| formula | symmetry | theory | states at the Fermi level [per eV per atom] |
|---|---|---|---|
| As3La2Ni4Zn | P-4m2 | r2SCAN | 0.56 |